Computed values

Formula & Space group & Case & Functional & Remark & Result \\
\hline
SnAuSb & P3m1, #156 & - & PBEsol+D3(BJ) & - & density of states within about 0.2 eV of the Fermi level 0.453 states/eV per atom; mean Fermi velocity 10.87 10⁵ m/s \\
SnAg3Pt4 & I4/mmm, #139 & +1.2% biaxial strain in the (110) plane & DFT (PBEsol) & doubtful: the k-mesh, or the interpolation on it, may be too coarse & density of states within about 0.2 eV of the Fermi level 0.356 states/eV per atom \\
CoV4Nb & F-43m, #216 & - & rev-vdW-DF2 & - & density of states within about 0.2 eV of the Fermi level 1.310 states/eV per atom; spin polarisation near the Fermi level 3.54 %; largest spin moment on one atom 1.069 μB \\
CaCrF6 & R-3m & on the lattice of SrCrF6 & DFT (r2SCAN) & - & density of states within about 0.2 eV of the Fermi level 0.579 states/eV per atom; spin polarisation near the Fermi level 100 %; largest spin moment on one atom 2.045 μB \\
ScMg2As2 & P-3m1, #164 & -2% biaxial strain in the (10-10) plane & r²SCAN+D3(BJ) & - & density of states within about 0.2 eV of the Fermi level 0.433 states/eV per atom; energy relative to the unstrained cell 6.549 meV/atom; mean in-plane stress, positive in tension -2.669 GPa \\
Cu3Ag2 & R-3m, #166 & - & DFT (r2SCAN) & - & density of states within about 0.2 eV of the Fermi level 0.278 states/eV per atom \\
OsMn5 & Amm2, #38 & - & r²SCAN+rVV10 & - & density of states within about 0.2 eV of the Fermi level 1.148 states/eV per atom \\
Y4La & Cmmm, #65 & - & DFT (r2SCAN) & - & density of states within about 0.2 eV of the Fermi level 1.564 states/eV per atom; shear modulus (Hill average) 22.22 GPa; Young's modulus (Hill average) 55.00 GPa; energy relative to the R-3m structure -10.09 meV/atom; Poisson's ratio (Hill average) 0.238; longitudinal speed of sound in a polycrystal 3.662 km/s \\
Mg4CuGa & I422 & - & hybrid DFT (HSE06) & - & density of states within about 0.2 eV of the Fermi level 0.321 states/eV per atom \\
Bi2O2Te & I4/mmm, #139 & +1% uniaxial strain along [110], other dimensions held & TM & - & density of states within about 0.2 eV of the Fermi level 0.051 states/eV per atom \\
PdFe2Ti3 & P4/mmm, #123 & - & DFT (LDA) & - & density of states within about 0.2 eV of the Fermi level 0.667 states/eV per atom \\
CrVP & P-62m, #189 & on the lattice of TiCrP & DFT (PBEsol) & - & density of states within about 0.2 eV of the Fermi level 1.024 states/eV per atom \\
PtNbHfS6 & P3m1, #156 & +2% uniaxial strain along [11-20] & rev-vdW-DF2 & - & density of states within about 0.2 eV of the Fermi level 0.294 states/eV per atom; energy relative to the unstrained cell 3.323 meV/atom; uniaxial stress, positive in tension 2.730 GPa \\
AlAg2MgBa & I-4m2, #119 & +1% uniaxial strain along [110] & WC & - & density of states within about 0.2 eV of the Fermi level 0.565 states/eV per atom \\
Al5NiAgBa & Imm2, #44 & - & DFT (r2SCAN) & - & density of states within about 0.2 eV of the Fermi level 0.287 states/eV per atom \\
Ru2Te & P63/mmc & - & DFT (PBEsol) & - & density of states within about 0.2 eV of the Fermi level 0.948 states/eV per atom; shear modulus (Hill average) 53.60 GPa; Young's modulus (Hill average) 147.2 GPa; elastic constant C11 277.1 GPa; elastic constant C12 197.4 GPa; elastic constant C13 142.8 GPa \\
Nb2C & P-3m1 & - & TM & - & density of states within about 0.2 eV of the Fermi level 0.427 states/eV per atom; mean Fermi velocity 2.991 10⁵ m/s \\
Ta2AlC MAX phase & P63/mmc & at 15 GPa & r²SCAN+SOC & - & density of states within about 0.2 eV of the Fermi level 0.288 states/eV per atom \\
CuAsSe4 & I-4 & - & DFT (PBEsol) & - & density of states within about 0.2 eV of the Fermi level 0.706 states/eV per atom; energy relative to the C2/m structure 180.4 meV/atom \\
Co2Cr & Cmcm, #63 & +2% biaxial strain in the (001) plane & r²SCAN+rVV10 & - & density of states within about 0.2 eV of the Fermi level 1.069 states/eV per atom; energy relative to the unstrained cell 14.71 meV/atom; mean in-plane stress, positive in tension 11.02 GPa \\
Cu2O & Imma, #74 & +1% biaxial strain in the (010) plane & DFT (PBEsol) & - & density of states within about 0.2 eV of the Fermi level 0.150 states/eV per atom; energy relative to the unstrained cell 0.391 meV/atom; mean in-plane stress, positive in tension 0.785 GPa \\
La4Se3 & R-3m, #166 & - & WC & - & density of states within about 0.2 eV of the Fermi level 0.980 states/eV per atom \\
TaCoIrAl5 & Pmm2 & - & r²SCAN+rVV10 & - & density of states within about 0.2 eV of the Fermi level 0.457 states/eV per atom \\
V3Nb & Cmcm & - & DFT (PBEsol) & - & density of states within about 0.2 eV of the Fermi level 1.638 states/eV per atom \\